Calculated properties

Q: What does PBE+U give for Ag₃Pd₂Eu (P6₃22)?
A: The total magnetic moment per atom is 1.18 μB/atom.